{"compound": "hexagonal Co6NiRh", "space_group": "P-6m2, #187", "method": "r2SCAN meta-GGA", "closest Co–Co contact distance [angstrom]": 2.42, "minimum Co–Ni interatomic distance [angstrom]": 2.50, "minimum Co–Rh interatomic distance [angstrom]": 2.52}
{"compound": "orthorhombic MnFe2B4", "space_group": "Immm, #71", "method": "r2SCAN meta-GGA", "450 nm reflectance [%]": 46, "550 nm reflectance [%]": 54, "633 nm reflectance [%]": 55, "650 nm reflectance [%]": 54}
{"compound": "orthorhombic ReF6", "method": "r2SCAN+rVV10 shifted to the HSE06 gap", "refractive index extrapolated to infinite wavelength": 1.75, "ion-clamped dielectric constant": 3.06, "index of refraction at 589 nm": 1.30, "optical anisotropy Δn in the long-wavelength limit": 0.054, "birefringence value (Δn) at λ = 589 nm": 0.377, "direct-transition absorption onset at α = 1 × 10⁴ cm⁻¹ [eV]": 1.83}
{"compound": "orthorhombic La4AsS2", "space_group": "Cmcm, #63", "method": "r2SCAN+rVV10", "minimum La–S interatomic distance [angstrom]": 2.83, "minimum La–As interatomic distance [angstrom]": 3.01}
{"compound": "Rh2IrGe4", "space_group": "C2/m", "method": "r2SCAN meta-GGA", "minimum Rh–Ge interatomic distance [angstrom]": 2.37, "minimum Ir–Ge interatomic distance [angstrom]": 2.47}
{"compound": "tetragonal Mg4RhPd", "space_group": "P4/mmm, #123", "method": "r2SCAN meta-GGA", "Rh 4d orbital occupancy per atom": 8.9, "mean energy of the filled rhodium 4d states measured from the Fermi level [eV]": -2.10, "Pd 4d orbital occupancy per atom": 9.7, "mean energy of the filled palladium 4d states measured from the Fermi level [eV]": -3.25}
{"compound": "triclinic AgTiMoO6", "space_group": "P1, #1", "method": "r2SCAN meta-GGA", "second-order elastic constant C11 [GPa]": 119, "second-order elastic constant C12 [GPa]": 63.6, "second-order elastic constant C13 [GPa]": 63.8, "second-order elastic constant C22 [GPa]": 242, "second-order elastic constant C23 [GPa]": 119, "second-order elastic constant C33 [GPa]": 242}
{"compound": "tetragonal Ce2Ni3CuSi4", "space_group": "P-4m2, #115", "method": "r2SCAN meta-GGA", "computed band gap [eV]": 0.00}